Relaxed structures from a DFT study of P on Mo's site in free-standing monolayer 2H-MoS2

They can include metastable forms and reference structures, such as a clean host or a free molecule. Learned potentials proposed many of the starting structures, and made any amorphous part.

A slab (Mo35PS72, charge -2, net moment 1 μB), relaxed in r2SCAN+rVV10:
108
Lattice="19.0338 0 0 -9.5169 16.4837 0 0 0 19" pbc="T T F"
S 3.177 1.834 7.95
S 6.349 1.826 7.947
S 9.518 1.828 7.945
S 12.688 1.826 7.948
S -1.584 4.605 7.934
S 1.587 4.605 7.934
S 4.756 4.584 7.947
S 7.931 4.578 7.946
S 11.106 4.578 7.946
S 14.28 4.584 7.948
S -3.168 7.336 7.942
S 0.001 7.339 7.944
S 3.171 7.336 7.942
S 6.343 7.328 7.945
S 9.518 7.328 7.946
S 12.693 7.328 7.945
S -4.747 10.071 7.942
S -1.581 10.076 7.942
S 1.584 10.076 7.942
S 4.75 10.071 7.942
S 7.926 10.074 7.948
S 11.11 10.074 7.948
S -6.32 12.808 7.934
S -3.16 12.814 7.944
S 0.001 12.816 7.942
S 3.162 12.814 7.944
S 6.323 12.808 7.934
S -4.735 15.555 7.934
S -1.578 15.56 7.942
S 1.58 15.56 7.942
S 4.737 15.554 7.934
S 0.001 1.826 7.999
S 15.86 1.833 7.95
S 9.518 12.817 7.95
S -7.934 15.57 7.999
S 7.936 15.571 8
P 0.002 0 9.514
Mo 3.235 0.004 9.499
Mo 15.801 0.003 9.5
Mo 4.764 2.75 9.499
Mo 7.934 2.745 9.5
Mo 11.103 2.745 9.5
Mo 14.273 2.75 9.5
Mo 1.621 2.799 9.499
Mo 17.415 2.8 9.499
Mo -3.164 5.514 9.5
Mo 0.001 5.512 9.5
Mo 3.167 5.514 9.5
Mo 6.344 5.497 9.5
Mo 9.518 5.495 9.5
Mo 12.692 5.497 9.5
Mo -4.752 8.245 9.5
Mo 4.755 8.245 9.5
Mo 7.929 8.242 9.5
Mo 11.107 8.242 9.5
Mo -1.584 8.251 9.5
Mo 1.587 8.251 9.5
Mo -6.323 10.985 9.5
Mo -3.162 10.985 9.5
Mo 0.001 10.989 9.5
Mo 3.165 10.985 9.501
Mo 6.325 10.985 9.5
Mo 9.518 10.984 9.5
Mo -4.742 13.728 9.5
Mo -1.577 13.731 9.5
Mo 1.579 13.731 9.501
Mo 4.744 13.728 9.5
Mo 7.904 13.681 9.5
Mo 11.133 13.681 9.499
Mo -3.157 16.468 9.5
Mo 0.001 16.478 9.5
Mo 3.16 16.468 9.5
S 0.001 1.825 11.002
S 3.178 1.834 11.049
S 15.859 1.834 11.049
S 9.518 12.817 11.049
S -7.936 15.572 11.002
S 7.938 15.572 11.002
S 6.349 1.826 11.052
S 9.518 1.829 11.054
S 12.688 1.826 11.052
S -1.584 4.605 11.066
S 1.587 4.604 11.066
S 4.756 4.584 11.052
S 7.931 4.578 11.053
S 11.105 4.578 11.053
S 14.28 4.584 11.052
S -3.168 7.336 11.058
S 0.001 7.339 11.057
S 3.171 7.336 11.058
S 6.343 7.327 11.054
S 9.518 7.327 11.053
S 12.693 7.328 11.054
S -4.747 10.071 11.058
S -1.581 10.076 11.059
S 1.583 10.075 11.059
S 4.75 10.071 11.058
S 7.926 10.074 11.052
S 11.11 10.074 11.052
S -6.321 12.808 11.066
S -3.16 12.814 11.057
S 0.001 12.816 11.059
S 3.162 12.814 11.057
S 6.323 12.808 11.066
S -4.735 15.555 11.066
S -1.578 15.561 11.058
S 1.58 15.561 11.058
S 4.737 15.555 11.066

A slab (Mo35PS72, charge +1, net moment 2 μB), relaxed in rev-vdW-DF2:
108
Lattice="19.0201 0 0 -9.5101 16.4719 0 0 0 19" pbc="T T F"
S -6.282 12.746 7.849
S -7.762 15.463 7.759
S -4.669 15.54 7.849
S 6.354 1.844 7.925
S 9.519 1.835 7.95
S 3.157 1.88 7.923
S 7.924 4.583 7.948
S 9.503 7.318 7.947
S 12.681 7.311 7.95
S -4.738 10.039 7.927
S -1.569 10.049 7.949
S 11.09 10.048 7.925
S -3.131 12.789 7.908
S 0.023 12.806 7.948
S 9.46 12.798 7.922
S -1.553 15.556 7.927
S 12.682 1.835 7.985
S 15.84 1.836 8.031
S -1.588 4.541 8.009
S 1.568 4.595 7.986
S 4.75 4.595 7.952
S 11.094 4.576 7.959
S 14.262 4.572 7.986
S -3.164 7.303 7.967
S -0.002 7.307 7.983
S 3.166 7.324 7.967
S 6.334 7.324 7.954
S 1.593 10.061 7.965
S 4.75 10.067 7.967
S 7.905 10.06 7.952
S 3.181 12.82 7.982
S 6.315 12.816 7.985
S 1.603 15.561 7.966
S 4.783 15.577 8.009
S 0.053 1.72 8.183
S 8.047 15.566 8.182
Mo -7.875 13.681 9.371
Mo -4.738 13.717 9.442
Mo -6.275 16.451 9.371
Mo 9.513 0.002 9.518
Mo 4.765 2.747 9.499
Mo 7.926 2.747 9.509
Mo 11.084 2.752 9.534
Mo 3.17 5.501 9.541
Mo 6.339 5.495 9.521
Mo 9.506 5.493 9.52
Mo 12.669 5.497 9.534
Mo -1.588 8.235 9.535
Mo 1.586 8.237 9.541
Mo 4.755 8.236 9.532
Mo 7.921 8.234 9.521
Mo 11.094 8.235 9.509
Mo 14.264 8.232 9.518
Mo -6.33 10.969 9.477
Mo -3.163 10.974 9.496
Mo 0.003 10.979 9.523
Mo 3.169 10.98 9.54
Mo 6.331 10.975 9.54
Mo 9.513 10.972 9.498
Mo -1.576 13.724 9.496
Mo 1.584 13.73 9.534
Mo -3.154 16.469 9.477
Mo 12.674 0.004 9.557
Mo 15.801 0.034 9.632
Mo 1.622 2.81 9.585
Mo 14.238 2.761 9.576
Mo 17.381 2.771 9.632
Mo -0.009 5.488 9.569
Mo 15.843 5.494 9.557
Mo 4.753 13.735 9.568
Mo 7.887 13.662 9.583
P 18.481 0.311 9.853
S -8.086 15.65 10.694
S 3.203 1.772 11.043
S -6.336 12.839 11.011
S -3.18 12.818 11.046
S 9.576 12.813 11.043
S -4.776 15.539 11.011
S 6.342 1.817 11.063
S 9.493 1.831 11.09
S 12.641 1.84 11.125
S 1.603 4.625 11.147
S 4.766 4.564 11.089
S 7.922 4.573 11.085
S 11.079 4.585 11.099
S 14.237 4.605 11.125
S -3.182 7.339 11.107
S -0.005 7.339 11.115
S 3.177 7.33 11.108
S 6.344 7.319 11.096
S 9.511 7.325 11.085
S 12.671 7.335 11.09
S -4.757 10.078 11.067
S -1.593 10.077 11.088
S 1.579 10.07 11.105
S 4.751 10.055 11.107
S 7.94 10.062 11.088
S 11.107 10.071 11.063
S -0.013 12.813 11.088
S 3.152 12.807 11.114
S 6.306 12.771 11.146
S -1.596 15.552 11.067
S 1.563 15.558 11.106
S 0.024 1.93 11.241
S 15.783 1.869 11.198
S -1.609 4.615 11.162
S 7.85 15.486 11.24
S 4.708 15.558 11.161

A slab (Mo35PS72, net moment 1 μB), relaxed in rev-vdW-DF2:
108
Lattice="19.0201 0 0 -9.5101 16.4719 0 0 0 19" pbc="T T F"
S -7.778 15.46 7.769
S 6.349 1.846 7.946
S -4.737 10.04 7.943
S 11.096 10.055 7.938
S -6.273 12.747 7.867
S -3.133 12.79 7.922
S 9.457 12.81 7.926
S -4.696 15.551 7.879
S -1.556 15.554 7.937
S 9.517 1.835 7.962
S 12.682 1.833 7.995
S 15.846 1.831 8.037
S 3.17 1.879 7.954
S -1.575 4.538 8.015
S 1.578 4.589 8.003
S 4.75 4.597 7.973
S 7.924 4.585 7.962
S 11.096 4.577 7.971
S 14.267 4.569 7.995
S -3.161 7.3 7.978
S 0.001 7.305 7.992
S 3.166 7.326 7.978
S 6.334 7.326 7.967
S 9.505 7.322 7.96
S 12.684 7.313 7.963
S -1.57 10.048 7.96
S 1.589 10.06 7.974
S 4.744 10.064 7.973
S 7.907 10.065 7.96
S 0.018 12.803 7.958
S 3.17 12.815 7.987
S 6.3 12.809 7.983
S 1.596 15.558 7.974
S 4.764 15.569 8.01
S 0.084 1.688 8.196
S 7.989 15.56 8.173
Mo 3.231 0.012 9.426
Mo -7.869 13.706 9.364
Mo 9.51 0 9.527
Mo 7.928 2.75 9.522
Mo 4.766 2.753 9.525
Mo 11.087 2.75 9.544
Mo 6.342 5.498 9.536
Mo 9.508 5.496 9.532
Mo 12.674 5.497 9.544
Mo -4.752 8.231 9.531
Mo -1.585 8.234 9.545
Mo 4.753 8.239 9.543
Mo 7.923 8.24 9.53
Mo 11.095 8.239 9.52
Mo -6.326 10.972 9.494
Mo -3.161 10.974 9.51
Mo 0.002 10.978 9.533
Mo 3.165 10.978 9.548
Mo 6.323 10.975 9.544
Mo 9.516 10.982 9.502
Mo -4.735 13.715 9.458
Mo -1.576 13.723 9.508
Mo 1.579 13.727 9.543
Mo -3.149 16.464 9.491
Mo 12.666 0 9.564
Mo 15.78 0.02 9.632
Mo 1.634 2.796 9.601
Mo 14.243 2.756 9.582
Mo 17.4 2.762 9.63
Mo -3.169 5.488 9.564
Mo -0.002 5.489 9.578
Mo 3.172 5.513 9.556
Mo 1.586 8.238 9.551
Mo 4.74 13.729 9.572
Mo 7.868 13.655 9.58
P 18.484 0.279 9.829
S -8.075 15.674 10.706
S -6.344 12.849 11.021
S 9.573 12.833 11.035
S -4.757 15.541 11.028
S 3.216 1.782 11.085
S 6.349 1.814 11.077
S 9.496 1.829 11.099
S 12.645 1.837 11.132
S 4.766 4.577 11.106
S 7.925 4.575 11.098
S 11.083 4.585 11.108
S 14.245 4.599 11.131
S -3.176 7.332 11.115
S -0.004 7.336 11.124
S 3.177 7.337 11.121
S 6.346 7.325 11.105
S 9.512 7.33 11.095
S 12.673 7.335 11.1
S -4.755 10.077 11.08
S -1.591 10.074 11.099
S 1.577 10.069 11.114
S 4.748 10.057 11.115
S 7.941 10.073 11.091
S 11.104 10.079 11.073
S -3.178 12.816 11.061
S -0.015 12.811 11.098
S 3.145 12.804 11.122
S 6.296 12.767 11.149
S -1.593 15.549 11.081
S 1.559 15.555 11.115
S 0.033 1.912 11.231
S 15.797 1.862 11.195
S -1.599 4.603 11.164
S 1.607 4.624 11.158
S 4.696 15.549 11.167
S 7.832 15.473 11.23

A slab (Mo35PS72, charge -1), relaxed in rev-vdW-DF2:
108
Lattice="19.0201 0 0 -9.5101 16.4719 0 0 0 19" pbc="T T F"
S -7.772 15.469 7.774
S -6.295 12.765 7.901
S -3.133 12.79 7.942
S -4.692 15.541 7.901
S 6.344 1.838 7.965
S 9.517 1.831 7.981
S 12.688 1.83 8.01
S 3.155 1.871 7.965
S -1.577 4.558 8.023
S 1.576 4.608 8.008
S 4.746 4.592 7.988
S 7.921 4.581 7.981
S 11.096 4.575 7.989
S 14.269 4.57 8.01
S -3.161 7.308 7.992
S 0 7.317 8.005
S 3.166 7.332 7.992
S 6.333 7.325 7.988
S 9.503 7.321 7.981
S 12.682 7.315 7.981
S -4.736 10.045 7.959
S -1.569 10.054 7.976
S 1.589 10.064 7.99
S 4.743 10.064 7.992
S 7.906 10.066 7.988
S 11.09 10.059 7.964
S 0.019 12.804 7.976
S 3.173 12.813 8.005
S 6.307 12.802 8.008
S 9.467 12.804 7.965
S -1.557 15.551 7.959
S 1.6 15.556 7.992
S 4.774 15.559 8.023
S 15.854 1.828 8.05
S 0.062 1.741 8.198
S 8.033 15.547 8.197
Mo -7.892 13.692 9.423
Mo -6.293 16.461 9.423
Mo 4.756 2.746 9.537
Mo 7.925 2.745 9.54
Mo 9.506 5.493 9.55
Mo -4.75 8.234 9.546
Mo 11.095 8.237 9.54
Mo -6.318 10.97 9.515
Mo -3.159 10.974 9.529
Mo 9.51 10.98 9.536
Mo -4.731 13.713 9.478
Mo -1.573 13.72 9.529
Mo -3.15 16.459 9.515
Mo 0.004 16.468 9.546
Mo 15.797 0.007 9.638
Mo 11.089 2.746 9.559
Mo 1.627 2.822 9.606
Mo 14.25 2.754 9.593
Mo 17.402 2.788 9.638
Mo -3.168 5.497 9.577
Mo -0.003 5.504 9.59
Mo 3.167 5.519 9.568
Mo 6.337 5.494 9.552
Mo 12.676 5.495 9.559
Mo -1.585 8.24 9.56
Mo 1.585 8.243 9.566
Mo 4.749 8.239 9.561
Mo 7.921 8.237 9.552
Mo 0.003 10.98 9.551
Mo 3.164 10.977 9.566
Mo 6.314 10.969 9.568
Mo 1.582 13.724 9.56
Mo 4.742 13.722 9.59
Mo 7.88 13.651 9.605
Mo 3.166 16.467 9.577
P 18.522 0.287 9.81
S -8.094 15.654 10.721
S -6.333 12.831 11.044
S -4.768 15.541 11.044
S 3.195 1.769 11.083
S 6.34 1.813 11.094
S 9.497 1.827 11.115
S 12.655 1.833 11.143
S 4.757 4.569 11.117
S 7.922 4.572 11.114
S 11.085 4.581 11.122
S 14.249 4.596 11.143
S -3.176 7.337 11.13
S -0.004 7.345 11.14
S 3.174 7.338 11.137
S 6.341 7.32 11.122
S 9.512 7.326 11.114
S 12.676 7.334 11.115
S -4.75 10.076 11.1
S -1.59 10.077 11.116
S 1.576 10.071 11.131
S 4.742 10.054 11.136
S 7.931 10.068 11.116
S 11.109 10.075 11.093
S -3.174 12.814 11.081
S -0.011 12.81 11.116
S 3.148 12.803 11.14
S 9.575 12.821 11.083
S -1.59 15.547 11.1
S 1.568 15.554 11.129
S 0.035 1.933 11.226
S 15.81 1.853 11.198
S -1.598 4.618 11.178
S 1.605 4.637 11.171
S 6.297 12.763 11.171
S 4.712 15.546 11.178
S 7.854 15.474 11.226
